DFT results

[G0W0 from HSE06 with spin-orbit coupling] LiGeSe (P-3m1), start: HSE06: class margin from G₀W₀ quasiparticle energies = 0.12 eV, E_inv (G0W0, negative for inverted bands) = -0.12 eV
[G0W0 from HSE06 with spin-orbit coupling] TiSb2 (I4/mcm), start: HSE06: class margin from G₀W₀ quasiparticle energies = 0.00 eV
[G0W0 from HSE06 with spin-orbit coupling] Ag2BaBi2Sr (Pnnm, #58), start: HSE06: class margin from G₀W₀ quasiparticle energies = 0.38 eV, E_inv (G0W0, negative for inverted bands) = -0.64 eV, lasting inversion energy E_inv at the G_0W_0 level = -0.38 eV
[G0W0 from HSE06 with spin-orbit coupling] Se4Sn3Sr (Pm-3m, #221), start: HSE06: class margin from G₀W₀ quasiparticle energies = 0.01 eV, E_inv (G0W0, negative for inverted bands) = -0.16 eV, lasting inversion energy E_inv at the G_0W_0 level = -0.01 eV